Crystal, System, Functional, Remark, Result
reaction MoH2(EtCp)2* → MoH(EtCp)2* + H* on Mo(110) precovered with 9.1 NH per nm², in-plane cell area 1.75 nm², harmonic transition-state theory on RPBE//rev-vdW-DF2, "the layer has a lower arrangement that the search missed; the barrier may be far too high, as the path may not begin at the reactant's lowest pose; may be too fast, as any rise to the separated fragments isn't counted", "log10 of the reactive sticking coefficient at 300 °C, neglecting site blocking by the layer -14.4"
"detachment of acac from SiH3 in SiH3OC(CH3)(CHC(CH3)(O))* on Ir(100), with both fragments remaining adsorbed", acac: acetylacetonate, harmonic transition-state theory on r2SCAN+rVV10//rev-vdW-DF2, "the same calculation in rev-vdW-DF2 missed its lab check on barriers; the path may rise further; it probably has a faster way to split; only an estimate, as no saddle converged; a reactant or product has no intact minimum; further bonds break past the saddle", log10 of the reactive sticking coefficient at 300 °C 0.0
reaction N2H4* → 2 NH2* on Ru(0001) precovered with 1.9 (MeCp) per nm², in-plane cell area 1.59 nm², harmonic transition-state theory on RPBE//rev-vdW-DF2, any barrier to entering the layer is left out, "log10 of the reactive sticking coefficient at 300 °C, neglecting site blocking by the layer -4.8"
the reaction Rh(C2H4)2(acac)* → Rh(C2H4)(acac)* + C2H4* on Rh(111) precovered with 10.2 Si per nm², "1.57 nm² cell, acac: acetylacetonate", harmonic transition-state theory on r2SCAN+rVV10//rev-vdW-DF2, "the same calculation in rev-vdW-DF2 missed its lab check on clean surfaces' barriers; no saddle was found on the path; the slab's lower magnetic state isn't used; may be too fast, as any rise to the separated fragments isn't counted; further bonds break past the saddle", log10 of the reactive sticking coefficient at 300 °C 0.0